Simulation summary

We ran r2SCAN+U on CaV₂O₄ (Fddd, orthorhombic) and found that its average Bader volume of Ca is 12.8 Å3, its average Bader volume of V is 8.4 Å3 and its average Bader volume of O is 13.6 Å3. We ran DFT (r2SCAN) on La₃Fe₂Al₃ (C2/m, monoclinic) and found that its average Bader volume of La is 24.8 Å3, its average Bader volume of Fe is 21.3 Å3 and its average Bader volume of Al is 23.6 Å3. When Ba₆Sb₂N (Cmce, orthorhombic) is calculated with r2SCAN+rVV10, the average Bader volume of Ba is 35.8 Å3, the average Bader volume of Sb is 57.9 Å3 and the average Bader volume of N is 19.8 Å3. When Ag₂InSe₃ (Fdd2, orthorhombic) is calculated with r2SCAN+rVV10, the average Bader volume of Ag is 22.9 Å3, the average Bader volume of In is 21.2 Å3 and the average Bader volume of Se is 31.2 Å3. When C₆H₁₆Cl₂N₂O₃ (P2₁, monoclinic) is calculated with r2SCAN+rVV10, the average Bader volume of C is 7.1 Å3, the average Bader volume of H is 4.6 Å3, the average Bader volume of O is 18.2 Å3, the average Bader volume of N is 12.9 Å3 and the average Bader volume of Cl is 35.4 Å3. When TmCu₂Si₂ (I4/mmm, tetragonal) is calculated with DFT (r2SCAN), the average Bader volume of Tm is 14.9 Å3, the average Bader volume of Cu is 13.7 Å3 and the average Bader volume of Si is 16.9 Å3. When post-perovskite NaIrO₃ is calculated with DFT (r2SCAN), the average Bader volume of Na is 7.7 Å3, the average Bader volume of Ir is 11.7 Å3 and the average Bader volume of O is 12.1 Å3. When Mn₅Rh₆In (Immm, orthorhombic) is calculated with DFT (r2SCAN), the average Bader volume of Mn is 10.6 Å3, the average Bader volume of Rh is 17.7 Å3 and the average Bader volume of In is 14.3 Å3. When Ta₄Pt₅Zn (P4/mmm, tetragonal) is calculated with DFT (r2SCAN), the average Bader volume of Ta is 13.3 Å3, the average Bader volume of Pt is 18.7 Å3 and the average Bader volume of Zn is 10.6 Å3. When Ge₈Se₇S (P-1, triclinic) is calculated with r2SCAN+rVV10, the average Bader volume of Ge is 19.8 Å3, the average Bader volume of Se is 27.3 Å3 and the average Bader volume of S is 24.8 Å3. We ran DFT (r2SCAN) on MnPd3Ge2 (Pnma) and found that its average Bader volume of Mn is 11.3 Å3, its average Bader volume of Pd is 16.7 Å3 and its average Bader volume of Ge is 14.4 Å3. When NiCu5Zn (Cm) is calculated with DFT (r2SCAN), the average Bader volume of Ni is 11.6 Å3, the average Bader volume of Cu is 11.5 Å3 and the average Bader volume of Zn is 11.4 Å3. When La2IrSi3 (P6/mmm) is calculated with DFT (r2SCAN), the average Bader volume of La is 21.7 Å3, the average Bader volume of Ir is 27.0 Å3 and the average Bader volume of Si is 20.0 Å3. We ran DFT (r2SCAN) on Ba8EuB6N12 (Pm-3m) and found that its average Bader volume of Ba is 25.5 Å3, its average Bader volume of Eu is 17.9 Å3, its average Bader volume of B is 4.0 Å3 and its average Bader volume of N is 21.4 Å3. When Y₈AuGe₅ (I-4, tetragonal) is calculated with DFT (r2SCAN), the average Bader volume of Y is 17.1 Å3, the average Bader volume of Au is 36.1 Å3 and the average Bader volume of Ge is 34.8 Å3. When La₂Rh₄Sn₃As (P-4m2, tetragonal) is calculated with DFT (r2SCAN), the average Bader volume of La is 22.3 Å3, the average Bader volume of Rh is 21.5 Å3, the average Bader volume of Sn is 20.5 Å3 and the average Bader volume of As is 19.6 Å3.